DFT results

Mn5SiB2 in I4/mcm, (001) surface by r2SCAN -> specific surface energy 2.12 J/m2
ZrNi2Al5 in I4/mmm, #139, (116) surface plane, spin-paired calculation by r2SCAN -> specific surface energy 1.83 J/m2
Zn2TeSe in R3m, (11-20) surface by r2SCAN -> specific surface energy 0.30 J/m2
WMo3 in Fm-3m, #225 by r2SCAN -> E_f 0.00 eV per atom
Ba4Ir2O9 in P321, #150 by r2SCAN -> V/N 16.7 Å³/atom
AgZn2AlS4 in I-42m, #121 by HSE06 -> calculated direct gap E_g^dir 3.09 eV, calculated band gap with SOC 3.09 eV
PdSe (palladium(II) selenide) in P4_2/mbc, #135 by r2SCAN -> magnetization M 0.00 μ_B/atom
Sr2La2MgMnO8 in Pmm2, #25 by r2SCAN -> V/N 13.2 Å³/atom
chalcopyrite silver gallium telluride by PBEsol -> shear modulus μ 18 GPa, modulus of elasticity in tension 49 GPa
CaY2Se4 in P2/m, #10 by r2SCAN -> V/N 28.4 Å³/atom
CaRh in Cmcm, #63 by r2SCAN -> density 5.78 g cm⁻³, E_hull (compound itself excluded from the hull) 48 meV per atom, E_coh 4.11 eV per atom, density of states at the Fermi energy 0.47 per eV per atom
A15 Mo3Ge in Pm-3n, (211) surface by r2SCAN -> work function 4.24 eV